First-principles data

crystal  theory  remark  E_th (thermochemical, 0 K) [eV]
electron-impact fragmentation of HfCl3(OCH2CF3) gas into the positive ion HfCl3⁺ and the negative ion OCH2CF3⁻  PBE0-D3(BJ)//ωB97X-D3(BJ)  not checked against measurements  10.61
electron-impact cracking of ReO2(NH2) gas to ReO2⁺ + NH2 + 2e⁻  B2GP-PLYP-D3(BJ)//ωB97X-D3(BJ)  not checked against measurements; a ground state's spin is unsure  13.78
the gas-phase dissociative electron attachment e⁻ + Ni(CO)2(OH2) → Ni(CO)2⁻ + H2O  ωB97M-V//ωB97X-D3(BJ)  not checked against measurements; the double hybrid and the other functionals disagree  0.03
gas-phase dissociative ionization e⁻ + MoCp2(OMe)2 → MoCp(OMe)2 + Cp⁺ + 2 e⁻  ωB97M-V//ωB97X-D3(BJ)  not checked against measurements  10.54